We ran r2SCAN+rVV10 on a freestanding (010)-oriented HfO<sub>2</sub> thin film 6 cation layers thick, cut from the ferroelectric orthorhombic Pca2_1 phase (polar c axis, 1 NH substituting for O per face in a 26 Å² surface cell) (remark: not checked against measurements) and found that its surface stress along the 5.04 Å cell edge (tensile positive) is 3.02 N/m, its surface stress τ transverse to the 5.04 Å unit-cell edge (τ > 0 tensile) is 3.66 N/m and its absolute in-plane shear surface stress parallel to the 5.04 Å cell edge is 3.61 N/m.